Computed values

Calculations on hexagonal WSi<sub>2</sub> [P6<sub>2</sub>22, no. 180] with HSE06 hybrid DFT yield a calculated VBM–CBM gap of 0.4 eV. Measurements on WSi2 (hexagonal, P6222) find a band gap of 0.4 eV (film, thermal gap from intrinsic region above 800 K, metastable phase, sheet resistivity vs temperature).